Computed values

Q: What does PBEsol give for the ScHf<sub>2</sub>Zr<sub>4</sub> (0001) surface (space group R-3m, rhombohedral) (17.9 Å thick film)?
A: The electronic density of states near the Fermi level (within about 0.2 eV) is 1.195 states/eV per atom.